DFT results

formula  theory  remark  result
loss of H2O⁺ from gaseous BH(OH2)⁺ to leave neutral BH  ωB97M-V//ωB97X-D3(BJ)  not checked against measurements  energy of dissociation at 0 K 6.12 eV
H atom transfer from adsorbed CHNH to the Al-terminated θ-CuAl2(001) surface, leaving CNH*  r²SCAN+rVV10//rev-vdW-DF2  not checked against measurements  ΔrE for separately adsorbed species 1.13 eV